Computed values

At the r2SCAN+rVV10 level, the etch step (*Ge)2GeF2 + H2O(g) → (*Ge)GeF2(OH) + *GeH (H2O breaking the Ge-Ge back bond; once the site has reacted with 1 HF) on slab of Ge(111) whose top-layer atoms are each capped with one H (1.25 nm² cell) (remark: not checked against measurements) shows a ΔE_ads prior to reaction (< 0 when bound) of -0.36 eV and a product energy relative to the separated reactants of 0.17 eV.
At the rev-vdW-DF2//r2SCAN+rVV10 level, the etch step SF6(g) → F (on 1 W) + SF5 (on 1 O) (SF6 breaking its S-F bond) on WO3(001) (monoclinic phase, bare surface) (1.08 nm² cell) (remark: not checked against measurements) shows a ΔE_ads before reaction (negative if bound) of -0.30 eV, a reaction energy relative to the separated reactants of -0.15 eV and an energy change for the same dissociation on going from isolated reactants to the most stable product identified (whose bonding need not match the equation) of -0.27 eV.
According to RPBE//r2SCAN+rVV10, the reaction N-H* + Si2H6 → N-SiH2(SiH3)* + H2 (first ligand exchange) on β-Si3N4(0001) slab with 6.0 NH2 and 6.0 NH surface sites per nm² (1.50 nm² cell) (remark: not checked against measurements) has a ΔE_ads of the pre-reaction complex (negative when bound) of 0.44 eV, a reaction energy after byproduct desorption, relative to the separated reactants of -0.11 eV, a ΔE (separated reactants → adsorbed products, before desorption) of -0.11 eV and an energy of desorption of the volatile reaction product of 0.00 eV.
At the HSE06-D3(BJ)//r2SCAN+rVV10 level, the etch step (*Si)2(*SiCl)SiCl + ClF3(g) → (*Si)2SiClF + *SiCl(ClF2) (ClF3 breaking the Si-Si dimer bond) on silicon (100) surface in the 2×1 reconstruction with one chlorine atom at each end of every dimer (1.18 nm² cell) (remark: not checked against measurements) shows a ΔE_ads prior to reaction (< 0 when bound) of -0.06 eV, a product energy relative to the separated reactants of -1.29 eV and a ΔE_rxn (separated reactants → product, best site found) of -3.54 eV.